DFT results

Si-Ge bond breaking by F⁻(aq) in SiGe modeled as a Si(GeH3)2(OH)-GeH3 cluster, 3 further explicit waters, etchant at 1 mol/L, associative path | r2SCAN-D4/SMD//B3LYP-D4 (remark: this method missed its lab check; no saddle was found, so a constrained structure stands in for it) | Gibbs energy of the second transition state relative to the separated reactants (Si-Ge breaks, 25 °C): 43.0 kJ/mol
hydrolytic cleavage of the germanium–oxygen bond of the GeO2 model compound GeCl(OH)2-OGeH3 by H2O in an aqueous medium, 3 further explicit waters, in pure water, associative path | r2SCAN-D4/SMD//B3LYP-D4 (remark: this method missed its lab check; in ωB97M-V/SMD it lies below a neighboring minimum, so is no barrier from that side) | Gibbs energy of the second transition state relative to the separated reactants (H transfer, 25 °C): 5.9 kJ/mol | Gibbs energy of the third transition state relative to the separated reactants (H transfer, 25 °C): -2.0 kJ/mol
the aqueous cleavage of the Ge-O bond of GeH2(SiH3)-OH (a cluster model of SiGe) by acid hydrolysis with H3O⁺, 3 further explicit waters, etchant at 1 mol/L, associative path | DLPNO-CCSD(T)/CBS//B3LYP-D4 plus ωB97M-V/SMD solvation (remark: this method missed its lab check; no saddle was found, so a constrained structure stands in for it) | Gibbs energy of the second transition state relative to the separated reactants (Ge-O breaks, 25 °C): 31.4 kJ/mol
the aqueous cleavage of the Ge-O bond of GeH(GeH3)2-OH (a cluster model of germanium) by F⁻, 3 further explicit waters, etchant at 1 mol/L, associative path | LC-ωPBE-D3(BJ)/SMD//B3LYP-D4 (remark: this method missed its lab check; in ωB97M-V/SMD it lies below a neighboring minimum, so is no barrier from that side) | Gibbs energy of the second transition state relative to the separated reactants (H transfer, 25 °C): 76.0 kJ/mol
Si–N bond-breaking reaction between HF2⁻ and a cluster mimicking silicon nitride (SiF3-NHSiH3) under aqueous conditions, 3 further explicit waters, etchant at 1 mol/L, associative path | DLPNO-CCSD(T)/CBS//B3LYP-D4 plus ωB97M-V/SMD solvation (remark: this method missed its lab check; in ωB97M-V/SMD it lies below a neighboring minimum, so is no barrier from that side) | Gibbs energy of the second transition state relative to the separated reactants (H transfer, 25 °C): -7.9 kJ/mol
the aqueous cleavage of the Al-O bond of Al(OH)2(H2O)-OAl(OH)2(H2O) (a cluster model of Al2O3) by oxalic acid, 3 further explicit waters, etchant at 1 mol/L, a path on which the metal first binds the new group | r2SCAN-D4/SMD//B3LYP-D4 (remark: this method missed its lab check; no saddle was found, so a constrained structure stands in for it; includes the metal's uptake of water; the metal may hold too few waters; forms with a further bridge, which can be much lower, were left out) | Gibbs energy of the second transition state relative to the separated reactants (Al-O forms, 25 °C): -27.8 kJ/mol
the aqueous cleavage of the Ge-O bond of GeCl(OH)2-OGeH3 (a cluster model of GeO2) by HCl, 3 further explicit waters, etchant at 1 mol/L, its parts already together, associative path | PBE0-D3(BJ)/SMD//B3LYP-D4 (remark: this method missed its lab check; in ωB97M-V/SMD it lies below a neighboring minimum, so is no barrier from that side) | Gibbs energy of the second transition state relative to the separated reactants (H transfer, 25 °C): 21.1 kJ/mol
cleavage of the Ge–O bond by HF in water for the Ge(OH)3-OSiH3 cluster model of oxidized SiGe, 3 further explicit waters, etchant at 1 mol/L, associative path | ωB97M-V/C-PCM//B3LYP-D4 (remark: this method missed its lab check; in ωB97M-V/SMD it lies below a neighboring minimum, so is no barrier from that side) | Gibbs energy of the second transition state relative to the separated reactants (H transfer, 25 °C): 17.0 kJ/mol
the aqueous cleavage of the Si-Si bond of Si(BH3⁻)(SiH3)(OH)-SiH3 (a cluster model of silicon with boron) by OH⁻, 3 further explicit waters, etchant at 1 mol/L, associative path | PBE0-D3(BJ)/SMD//B3LYP-D4 (remark: this method missed its lab check; in ωB97M-V/SMD it lies below a neighboring minimum, so is no barrier from that side; continuum solvation is poor at so high a charge) | Gibbs energy of the second transition state relative to the separated reactants (Si-Si breaks, 25 °C): 71.8 kJ/mol
Si-N bond breaking by acid hydrolysis (H3O⁺ in water, Si3N4 cluster model Si(OH)3-NH2), 4 further explicit waters, etchant at 1 mol/L, associative path | r2SCAN-D4/SMD//B3LYP-D4 (remark: this method missed its lab check; in ωB97M-V/SMD it lies below a neighboring minimum, so is no barrier from that side) | Gibbs energy of the second transition state relative to the separated reactants (H transfer, 25 °C): -20.1 kJ/mol
the aqueous cleavage of the Si-N bond of Si(NHSiH3)F2-NHSiH3 (a cluster model of silicon nitride) by HF, 3 further explicit waters, etchant at 1 mol/L, associative path | ωB97M-V/SMD//B3LYP-D4 (remark: this method missed its lab check; in ωB97M-V/SMD it lies below a neighboring minimum, so is no barrier from that side) | Gibbs energy of the second transition state relative to the separated reactants (H transfer, 25 °C): 11.6 kJ/mol
Si-H scission by NH3 (aq., SiH(SiH3)2-H cluster for Si), 3 further explicit waters, etchant at 1 mol/L, direct path with no adduct | r2SCAN-D4/SMD//B3LYP-D4 (remark: this method missed its lab check; in ωB97M-V/SMD it lies below a neighboring minimum, so is no barrier from that side) | Gibbs energy of the second transition state relative to the separated reactants (H transfer, 25 °C): 138.6 kJ/mol